Simulation summary

We ran r2SCAN on monoclinic Pd2Cu2Ag7 intermetallic (C2/m, no. 12) and found that its unscreened plasma frequency is 6.22 eV, its Fermi-surface rms average of v_F is 9.45 ×10⁵ m/s, its bulk resistivity × electron mean free path is 12.3 ×10⁻¹⁶ Ω m², its plasma frequency along the direction where it is lowest is 5.89 eV, its ω_p,max is 6.52 eV and its resistivity × MFP along the best axis is 11.2 ×10⁻¹⁶ Ω m².